DFT results

We ran ωB97M-V/SMD//B3LYP-D4 with 12 explicit outer waters on C3H3N2⁻ binding to [Ag(H2O)4]⁺ in water to give [Ag(C3H4N2)(OH)] with release of 3 H2O (ligand, in any protonation state: pyrazole) (remark: this method missed its lab check; the method's mean absolute error on like measurements is 1.8 log units) and found that its log10 of the association constant at 25 °C is 6.0 and its ΔG°_rxn(25 °C) is -34.2 kJ/mol.

We ran PBE0-D3(BJ)/SMD//B3LYP-D4 with 12 explicit outer waters on the displacement of 3 H2O from [Pb(H2O)6]²⁺(aq) by C2H3O2⁻(aq) to form [Pb(C2H3O2)(H2O)3]⁺(aq) (ligand, in any protonation state: acetate) (remark: the same calculation in ωB97M-V/SMD missed its lab check; the method's mean absolute error on like measurements is 2.2 log units) and found that its log10 of the association constant at 25 °C is 3.2.